First-principles data

## (3 1 1) ordered Ta0.5Nb0.5Tc surface (Fm-3m, No. 225)
DFT-r2SCAN results
surface energy: 3.42 J/m^2

## (2 1 1) BaCu2SnSe4 surface (Ama2, No. 40)
DFT-r2SCAN results
remark: may be polar
surface energy: 0.45 J/m^2

## (3 0 1) FePdSb6 surface (Pn-3, No. 201), NM calculation
DFT-r2SCAN results
surface energy: 0.92 J/m^2

## (1 0 -1) Hf14ZrMoO32 surface (P1, No. 1)
DFT-r2SCAN results
surface energy: 1.59 J/m^2

## Pt2Au (P-3m1), (01-12) surface
RPBE results
surface energy: 1.03 J/m^2

## (3 1 0) Cr3Si-type V3Ge surface
DFT-r2SCAN results
surface energy: 2.36 J/m^2

## (0 3 1) BaPd3Sb surface (Imma, No. 74)
r2SCAN+rVV10 results
surface energy: 1.12 J/m^2

## (0 0 1) Tl3Cu3Ta2S8 surface (C2, No. 5)
DFT-r2SCAN results
remark: may be polar
surface energy: 0.21 J/m^2

## Hf2TaSi2 (P4/mbm), (201) surface
DFT-r2SCAN results
surface energy: 2.32 J/m^2

## (1 0 1) CuIn3Se5 surface (P1, No. 1)
DFT-r2SCAN results
surface energy: 0.38 J/m^2

## theta-Ni2Si (P63/mmc), (10-13) surface, no spin
DFT-r2SCAN results
surface energy: 1.99 J/m^2

## (11-20) Nb3Mo3Al2 surface (R32, No. 155)
DFT-r2SCAN results
surface energy: 2.61 J/m^2